Calculated properties

Formula	Space group	System	Method	Strain component in the direction normal to (11-20) [%]
MgCdZnO<sub>3</sub>	P3m1	-2% equibiaxial strain in (11-20)	PBEsol	1.907
Al<sub>2</sub>CS	P3m1	-2.4% equibiaxial strain in (11-20)	PBEsol	1.305
ordered ZnS<sub>0.75</sub>Se<sub>0.25</sub>	P3m1	+0.5% equibiaxial strain in (11-20)	PBEsol	-0.424
Cd<sub>3</sub>Mg<sub>4</sub>S<sub>4</sub>Se<sub>3</sub>	R3m	-1.2% equibiaxial strain in (11-20)	PBEsol	1.229
ordered Sn<sub>0.125</sub>Si<sub>0.375</sub>Ge<sub>0.5</sub>	P3m1	+1% equibiaxial strain in (11-20)	PBEsol	-0.533
CaFCl	P63/mmc	-1% biaxial strain in the (11-20) plane	PBE	0.989
Hf<sub>2</sub>TiCN<sub>2</sub>	P3m1	-0.5% equibiaxial strain in (11-20)	PBE	0.295
ScGaN2	P3m1	-2% biaxial strain in the (11-20) plane	PBE	1.948
TiPt3SSe7	P3m1	+2.4% biaxial strain in the (11-20) plane	PBE+D3(BJ)	-1.211
GaAl<sub>2</sub>N<sub>3</sub>	P3m1	+2% equibiaxial strain in (11-20)	PBEsol	-0.946
InAl3P4	P3m1	+2% biaxial strain in the (11-20) plane	PBE	-1.202
Hf<sub>3</sub>TaNb<sub>2</sub>C<sub>6</sub>	P-3m1	-1.2% equibiaxial strain in (11-20)	PBE	0.642